Ga7PSb6 [No. 1], neutral antimony vacancy (site 1 of 6), relative to the pure elements, supercell of 28 atoms by PBEsol+D3(BJ) (remark: doubtful: it includes the strain energy of another functional's geometry) => formation energy 2.97 eV
Hf2NbAg intermetallic [No. 123], neutral hafnium-on-niobium antisite, relative to the pure elements, supercell of 32 atoms by r²SCAN => formation energy 0.32 eV
Pd5Cu2Sb [Fmmm], neutral Sb-on-Pd antisite (site 2 of 3), 32-atom cell, from the pure elements by r²SCAN => formation energy 0.52 eV
Fe7B3 [P63mc], neutral Fe vacancy (site 1 of 3), 40-atom cell, Fe-rich by MACE-MPA-0 (machine-learned potential) => formation energy 2.31 eV
magnesium cadmium zinc oxide MgCdZn4O6 [No. 143], neutral zinc vacancy (site 2 of 2), relative to the pure elements, supercell of 36 atoms by MACE-MPA-0 (machine-learned potential) => formation energy 4.55 eV
W2SSe3 [No. 156], neutral tungsten vacancy (site 1 of 4), relative to the pure elements, supercell of 48 atoms by PET-OMat-S (machine-learned potential) (remark: doubtful: it includes the strain energy of another functional's geometry) => formation energy 4.16 eV
Hf4Se5Te3 [No. 6], neutral hydrogen interstitial, relative to the pure elements, supercell of 24 atoms by rVV10 => formation energy 0.87 eV
barium lanthanum ruthenium oxide Ba2LaRuO6 [No. 148], neutral barium vacancy, relative to the pure elements, supercell of 30 atoms by vdW-DF2 (remark: not the ground state; doubtful: it includes the strain energy of another functional's geometry) => formation energy 6.91 eV
Mn11Si5 [Pm-3m], neutral Si-on-Mn antisite (next to 3 Mn and 5 Si), 32-atom cell, Si-rich by MACE-MPA-0 (machine-learned potential) => formation energy 0.43 eV
CdPb2SeTe2 [No. 156], neutral cadmium-on-tellurium antisite (next to 6 Pb), relative to the pure elements, supercell of 24 atoms by MACE-MPA-0 (machine-learned potential) => formation energy 1.44 eV
InGa3P3Sb [Pmm2], neutral Sb-on-In antisite, 32-atom cell, from the pure elements by PBEsol => formation energy 1.27 eV
Ti4ZnN2 [Cmcm], neutral N vacancy, 42-atom cell, from the pure elements by LDA (remark: doubtful: it includes the strain energy of another functional's geometry) => formation energy 5.28 eV